scalar-relativistic r2SCAN gives a free pair of neutral oxygen and calcium atoms (lowest electronic state found, positive if the Ca end is positive) a dipole moment (1.4 Å apart) of 4.66 D and a dipole moment (1.5 Å apart) of 5.92 D.
ωB97M-V without VV10//ωB97X-D3(BJ) predicts that gaseous In(NHMe) (name: (methylamido)indium) has a dipole moment of 0.28 D.
ωB97M-V without VV10//ωB97X-D3(BJ) gives gaseous butyrolactone (name: γ-butyrolactone) a dipole moment of 4.74 D and a mean static electronic polarizability of 7.82 Å³.
scalar-relativistic r2SCAN predicts that an isolated pair of neutral Ga and Sb atoms (lowest electronic state found, positive if the Sb end is positive) has a dipole moment (0.7 Å apart) of 1.48 D, a dipole moment (0.8 Å apart) of -0.92 D, a dipole moment (0.9 Å apart) of -0.12 D, a dipole moment (1 Å apart) of 0.11 D, a dipole moment (1.1 Å apart) of 0.02 D and a dipole moment (1.2 Å apart) of -0.18 D.
scalar-relativistic r2SCAN predicts that a free pair of neutral neon and chromium atoms (lowest electronic state found, positive if the Cr end is positive) has a dipole moment (1.5 Å apart) of -2.01 D, a dipole moment (1.6 Å apart) of -4.03 D, a dipole moment (1.8 Å apart) of -3.05 D, a dipole moment (2 Å apart) of -2.31 D, a dipole moment (2.2 Å apart) of -1.73 D and a dipole moment (2.4 Å apart) of -1.27 D.
PBE0-D3(BJ) gives gaseous Ir(C5Me5)(C2H4)2 a dipole moment of 2.80 D, a HOMO energy of -5.43 eV, a computed HOMO-LUMO gap of 5.14 eV, a zero-point energy of 872.1 kJ/mol, a standard entropy at 298 K of 577 J/(mol K) and a harmonic wavenumber of the strongest infrared band of 3041 cm-1.
ωB97M-V without VV10//ωB97X-D3(BJ) gives gaseous InMe(AsH3) (name: (arsine)(methyl)indium) a dipole moment of 1.29 D.
scalar-relativistic r2SCAN predicts that a free pair of neutral rubidium and rhenium atoms (lowest electronic state found, positive if the Re end is positive) has a dipole moment (0.35 Å apart) of -2.25 D, a dipole moment (0.4 Å apart) of -0.96 D, a dipole moment (0.45 Å apart) of 0.13 D, a dipole moment (0.5 Å apart) of -2.48 D, a dipole moment (0.6 Å apart) of -2.19 D and a dipole moment (0.7 Å apart) of -1.76 D.
PBE0-D3(BJ) gives gaseous Hf(iBu)(NMe2)3 a dipole moment of 1.50 D, a HOMO energy of -6.02 eV, a computed HOMO-LUMO gap of 5.71 eV, a zero-point energy of 955.1 kJ/mol, a standard entropy at 298 K of 650 J/(mol K) and a harmonic wavenumber of the strongest infrared band of 2968 cm-1.
scalar-relativistic r2SCAN gives an isolated pair of neutral Si and Ga atoms (lowest electronic state found, positive if the Ga end is positive) a dipole moment (0.5 Å apart) of 0.54 D, a dipole moment (0.6 Å apart) of 1.76 D, a dipole moment (0.7 Å apart) of 0.55 D, a dipole moment (0.8 Å apart) of 0.37 D, a dipole moment (0.9 Å apart) of 0.27 D and a dipole moment (1 Å apart) of 0.06 D.
scalar-relativistic r2SCAN gives an isolated pair of neutral Ag and Re atoms (lowest electronic state found, positive if the Re end is positive) a dipole moment (1.5 Å apart) of 1.10 D, a dipole moment (1.6 Å apart) of 0.76 D, a dipole moment (1.8 Å apart) of 0.31 D, a dipole moment (2 Å apart) of 0.73 D, a dipole moment (2.2 Å apart) of 1.05 D and a dipole moment (2.4 Å apart) of 1.30 D.
PBE0-D3(BJ) predicts that gaseous Si(OMe)3(OAc) has a dipole moment of 1.40 D, a HOMO energy of -8.08 eV, a computed HOMO-LUMO gap of 7.87 eV, a zero-point energy of 476.5 kJ/mol, a standard entropy at 298 K of 525 J/(mol K) and a harmonic wavenumber of the strongest infrared band of 1157 cm-1.
ωB97X-D3(BJ) predicts that gaseous SiH(CH2CH3)(CH3)2 has a dipole moment of 0.65 D.
ωB97M-V without VV10//ωB97X-D3(BJ) predicts that gaseous RhOI (name: iodooxorhodium) has a dipole moment of 2.69 D.
ωB97M-V without VV10//ωB97X-D3(BJ) predicts that gaseous Ti(NH2)(NMe2) (name: amido(dimethylamido)titanium) (remark: a structure keeps a stray imaginary mode) has a dipole moment of 1.15 D.
ωB97M-V without VV10//ωB97X-D3(BJ) gives gaseous AgCl(PH3) (name: chloro(phosphine)silver) a dipole moment of 8.63 D.
PBE0-D3(BJ) predicts that gaseous Bi(NEt2)3 has a dipole moment of 1.12 D, a HOMO energy of -5.49 eV, a computed HOMO-LUMO gap of 5.11 eV, a zero-point energy of 1090.3 kJ/mol, a standard entropy at 298 K of 671 J/(mol K) and a harmonic wavenumber of the strongest infrared band of 3122 cm-1.
PBE0-D3(BJ) gives gaseous SbCl2I a dipole moment of 2.20 D, a HOMO energy of -7.95 eV, a computed HOMO-LUMO gap of 5.60 eV, a zero-point energy of 7.5 kJ/mol, a standard entropy at 298 K of 365 J/(mol K) and a harmonic wavenumber of the strongest infrared band of 356 cm-1.
rev-vdW-DF2 gives gaseous Sn(C10H22Se2)Cl4 (C10H22Se2 has SMILES CCCC[Se]CC[Se]CCCC) (from the crystal with space group C2/c, 2 formula units per primitive cell) a dipole moment of 9.58 D, a lowest harmonic wavenumber of 25 cm-1, a mean Sn-Cl bond length of 2.419 Å and a mean Sn-Se bond length of 2.846 Å.
ωB97M-V without VV10//ωB97X-D3(BJ) gives gaseous GaMe2(OSiMe3) (name: dimethyl(trimethylsiloxo)gallium) a dipole moment of 1.56 D.
PBE0-D3(BJ) predicts that gaseous ZnMe(NSi2H6) (NSi2H6: disilylamido) has a dipole moment of 1.73 D, a HOMO energy of -7.31 eV, a computed HOMO-LUMO gap of 6.55 eV, a zero-point energy of 240.5 kJ/mol, a standard entropy at 298 K of 415 J/(mol K) and a harmonic wavenumber of the strongest infrared band of 951 cm-1.
ωB97M-V without VV10//ωB97X-D3(BJ) predicts that gaseous COS (name: carbonyl sulfide) has a dipole moment of 0.74 D.
ωB97M-V without VV10//ωB97X-D3(BJ) gives gaseous InBr3(thf) (name: tribromo(tetrahydrofuran)indium) a dipole moment of 6.15 D.
ωB97M-V without VV10//ωB97X-D3(BJ) predicts that gaseous Re(OH)2 (name: dihydroxorhenium) (remark: a ground state's spin is unsure) has a dipole moment of 0.59 D.
ωB97X-D3(BJ) gives gaseous Rh(SiH3)2(acac)(cod) (acac: acetylacetonate, cod: 1,5-cyclooctadiene) a dipole moment of 3.73 D.
scalar-relativistic r2SCAN predicts that an isolated pair of neutral Al and Kr atoms (lowest electronic state found, positive if the Kr end is positive) has a dipole moment (1.8 Å apart) of 5.15 D, a dipole moment (2 Å apart) of 4.56 D, a dipole moment (2.2 Å apart) of 3.83 D, a dipole moment (2.4 Å apart) of 3.07 D, a dipole moment (2.6 Å apart) of 2.37 D and a dipole moment (2.8 Å apart) of 1.76 D.
ωB97M-V without VV10//ωB97X-D3(BJ) gives gaseous SiHF2Cl (name: chlorodifluorosilane) a dipole moment of 1.21 D and a mean static electronic polarizability of 5.62 Å³.
PBE0-D3(BJ) gives gaseous ZrCl (remark: spin-orbit coupling is treated only roughly; a ground state's spin is unsure) a dipole moment of 3.74 D, a HOMO energy of -4.86 eV, a computed HOMO-LUMO gap of 2.96 eV, a zero-point energy of 2.2 kJ/mol, a standard entropy at 298 K of 254 J/(mol K) and a harmonic wavenumber of the strongest infrared band of 370 cm-1.
ωB97X-D3(BJ) gives gaseous Hf(NHSiH2NHSiH2(cyclo[CHCHCHCHCH]))CpCl2 a dipole moment of 4.78 D.
scalar-relativistic r2SCAN predicts that a free pair of neutral vanadium and nickel atoms (lowest electronic state found, positive if the Ni end is positive) has a dipole moment (1.1 Å apart) of -3.39 D, a dipole moment (1.2 Å apart) of -0.65 D, a dipole moment (1.3 Å apart) of -0.82 D, a dipole moment (1.4 Å apart) of -1.04 D, a dipole moment (1.5 Å apart) of -1.31 D and a dipole moment (1.6 Å apart) of -1.56 D.
ωB97X-D3(BJ) predicts that gaseous Nb(SiH2Br)Br4 has a dipole moment of 1.88 D.
scalar-relativistic r2SCAN predicts that a free pair of neutral lutetium and hafnium atoms (lowest electronic state found, positive if the Hf end is positive) has a dipole moment (0.4 Å apart) of -0.21 D, a dipole moment (0.45 Å apart) of -0.49 D, a dipole moment (0.5 Å apart) of 0.33 D, a dipole moment (0.6 Å apart) of 0.09 D, a dipole moment (0.7 Å apart) of -0.25 D and a dipole moment (0.8 Å apart) of 0.05 D.